Calculated properties

* complex of one oxygen vacancy and one added nitrogen atom near the boundary between an amorphous Al2O3 film and bixbyite-phase In2O3(001), 0.1 Å deep in a-Al2O3, measured from interface 1: DFT-HSE06 (remark: one site in one model) total spin magnetization in charge state +1 0.00 μ_B, N–O bond length, the shortest bond of the N atom, in charge state +1 1.452 angstrom, partial charge of the nitrogen atom from intrinsic atomic orbitals, charge state +1 -0.59 e
* gas-phase dissociative electron attachment e⁻ + SiCl(NMe2)3 → Si(NMe2)3⁻ + Cl: r²SCAN-D4//ωB97X-D3(BJ) (remark: not checked against measurements) reaction threshold energy from thermochemistry at 0 K 4.07 eV